Computed values

DFT (r2SCAN) gives Ag2Ba3O6 in #139 an O p-orbital weight at the Fermi level E_F of 64 %. DFT (r2SCAN) predicts that AgBa2O4 in #139 has an O p-orbital weight at the Fermi level E_F of 67 %.